the reaction CH3CH(CH)NC(CH3)NCH(CH3)CH3* → CH3CH(CH)NC(CH3)NCH(CH2)CH3* + H* on Co(0001) / RPBE//rev-vdW-DF2 (remark: not checked against measurements) / ΔE of reaction with adsorbates at infinite separation 0.39 eV
a free-standing (100) film of 8 cation layers cut from brookite (Pbca) TiO2, indexed on a 9.2 × 5.4 × 5.1 Å cell, bare / r²SCAN+rVV10 (remark: not checked against measurements) / average bond length d_avg of surface O coordinated to 2 metal atoms 1.83 angstrom / ⟨q_Bader⟩ of surface O_2c -1.07 e / average bond length d_avg of surface O coordinated to 3 metal atoms 1.95 angstrom / ⟨q_Bader⟩ of surface O_3c -1.17 e
monoclinic hafnium dioxide, Nᵢ center, charge 0, spin 1/2, about C1 symmetry, nucleus: O with 3 Hf at 2.04 to 2.11 Å, 3.18 Å from the atom with the most spin / r²SCAN on HSE06 geometries / Voronoi spin population of the atom 0.005 electrons
clean GaN(0001) surface with gallium adatoms in a (2×2) arrangement, reaction PH3(g) → PH2* + H* (dissociative adsorption; PH2 goes to the Ga rest atom and H to the Ga adatom) at an adatom and the nearest rest atom (bare Ga and bare Ga), 1.05 nm² surface cell / rev-vdW-DF2//r²SCAN+rVV10 (remark: not checked against measurements) / E_ads before reaction (negative = bound) -1.07 eV / reaction energy ΔE, separated reactants → product -1.45 eV